DFT results

atomic F adsorbed on Si-terminated ZrSi2(021) (axes c < a < b); detailed balance with unit sticking on optB88-vdW//rev-vdW-DF2 (remark: the same calculation in rev-vdW-DF2 missed its lab check on binding energies); log10 of the desorption rate constant in s⁻¹ (200 °C) -41.7; log10 of the desorption rate constant in s⁻¹ (300 °C) -31.8; log10 of the desorption rate constant in s⁻¹ (400 °C) -24.9
MoOF₃* on Mo(110); detailed balance with unit sticking on r²SCAN+rVV10//rev-vdW-DF2 (remark: the same calculation in rev-vdW-DF2 missed its lab check on binding energies); log10 of the desorption rate constant in s⁻¹ (200 °C) -28.5; log10 of the desorption rate constant in s⁻¹ (300 °C) -20.2; log10 of the desorption rate constant in s⁻¹ (400 °C) -14.4
Al(CH₃)₂F* on Rh(111); detailed balance with unit sticking on optB88-vdW//rev-vdW-DF2 (remark: the same calculation in rev-vdW-DF2 missed its lab check on binding energies; some starts fell apart, so it may be short-lived); log10 of the desorption rate constant in s⁻¹ (200 °C) -1.8; log10 of the desorption rate constant in s⁻¹ (300 °C) 1.5; log10 of the desorption rate constant in s⁻¹ (400 °C) 3.8
Al/Co-terminated CoAl(110) with adsorbed CH₂NH; detailed balance with unit sticking on r²SCAN+rVV10//rev-vdW-DF2 (remark: the same calculation in rev-vdW-DF2 missed its lab check on binding energies; the slab's lower magnetic state isn't used); log10 of the desorption rate constant in s⁻¹ (200 °C) -7.0; log10 of the desorption rate constant in s⁻¹ (300 °C) -2.6; log10 of the desorption rate constant in s⁻¹ (400 °C) 0.4